Calculated properties

indium phosphide InP, (100) slab, ca. 14 Å thick, outermost phosphorus exchanged for antimony
functional: HSE06 hybrid DFT
calculated lowest direct band-gap energy E_dir: 0.823 eV

copper tin chloride Cu2SnCl6 (R3), 2D form, number of layers: 1
functional: HISS
calculated lowest direct band-gap energy E_dir: 3.167 eV
directional harmonic mean hole mass ⟨1/mh*⟩⁻¹: 1.572 m_e

lanthanum indium oxide La3InO6 (Cmc2_1), Pb at the In position (Pb(In)), 1/4 substitution
functional: HSE06 hybrid DFT
energy of substitution: 2.31 eV

indium gallium aluminum nitride InGa4Al2N7 (Cm), neutral Ga antisite on the Al site (Ga(Al)) (site 1 of 2), supercell of 42 atoms
functional: B1WC
calculated widest band gap in the vicinity of the Fermi level: 2.189 eV
calculated ε(lowest unoccupied) − ε(highest occupied): 2.189 eV

In4AlP2Sb3 (Cm)
functional: r2SCAN meta-GGA
calculated density: 5.084 g/cc
average nearest-neighbor distance ⟨dNN⟩: 2.596 angstrom
cell length a: 22.87 angstrom
unit-cell parameter b: 4.369 angstrom
c-axis length: 6.201 angstrom
β angle of the conventional unit cell: 105.6 degrees

yttrium nickel zinc oxide Y2NiZnO6 (R-3), (11-20) face, slab thickness = 8.1 Å
functional: HISS
electron affinity (EA): 5.43 eV

Pt-Ag compound PtAg15 (P-6m2), neutral Ag vacancy defect (v(Ag)) (site 4 of 5), supercell of 32 atoms
functional: DFT (PBEsol)
density of states within about 0.4 eV of the Fermi energy: 0.304 states/eV per atom

Heusler Co2MnGa (Fm-3m), Nb substituting for Ga, 1 in 8
functional: DFT (PBEsol)
energy of substitution: 0.64 eV

Hg5SeTe4 (I-4)
functional: Stillinger-Weber (force field)
remark: without LO-TO splitting
highest Γ-point phonon frequency: 200 cm^-1

ZnCu2GeTe4 (I-4), Mn at the Zn position (Mn(Zn)), 1/4 substitution
functional: r2SCAN meta-GGA
net μ_spin per cell: 5 μB
highest spin magnetic moment among all atomic sites: 4.406 μB

Pb3S2Se (Cm), neutral Se vacancy (site 2 of 2), 36-atom cell, from the pure elements
functional: HSE06 hybrid DFT
remark: doubtful: it includes the strain energy of another functional's geometry
formation energy E_f: 2.41 eV

Mg3Se2Te (Cc), As at the Te position (As(Te)), 1/8 substitution
functional: r2SCAN meta-GGA
energy of substitution: 2.11 eV

GaIn5Se3S3 (Cm), 2D form, 2-layer stack
functional: HSE06+D3
remark: doubtful
electron affinity (EA): 4.25 eV

Ta4AlC3 (P63/mmc), Zr substituting for Al, 12.5% Zr
functional: HSE06 hybrid DFT
density of states within about 0.4 eV of the Fermi energy: 0.260 states/eV per atom

Sr2Au (I4/mcm)
functional: r2SCAN meta-GGA
density of states within about 0.4 eV of the Fermi energy: 0.748 states/eV per atom

CoNi4Si10 (C2/m), Sb substituting for Si (site 1 of 5), 1 in 30
functional: DFT-LDA
density of states within about 0.4 eV of the Fermi energy: 0.262 states/eV per atom